Q: What does r2SCAN+U give for orthorhombic LiVO3 (lithium metavanadate) [Pca21, no. 29] (metal: Al, role: cathode)?
A: The mean voltage with Al down to 1.5 V is 1.93 V, the capacity for Al down to 1.5 V is 353 mAh/g and the change of volume with Al down to 1.5 V is -7 %.